Formula & Symmetry & Case & Theory & Remark & Atomic spin population (Voronoi partitioning) [electrons] \\
\hline
monoclinic hafnium oxide & P2$_1$/c & complex formed by Sn at the Hf position and Ca at the Hf position ($\mathrm{Sn_{Hf}}$–$\mathrm{Ca_{Hf}}$), charge -1, spin 1/2, about C1 symmetry, nucleus: Hf with 7 O at 2.04 to 2.21 Å, 3.14 Å from the atom with the most spin & r²SCAN on HSE06 geometries & this charge is never the stable one & -0.005 \\
4H-silicon carbide & P6$_3$mc & complex formed by vanadium at the Si position and Be at the Si position, 4H polytype, charge 0, spin 1/2, on the hexagonal site of Si and the quasi-cubic site of Si, about C1 symmetry, nucleus: Si with 4 C at 1.86 to 1.90 Å, 1.86 Å from the atom with the most spin, the 2nd highest in isotropic coupling's size of 3 such & DD-PBE0 on HSE06 geometries & - & 0.006 \\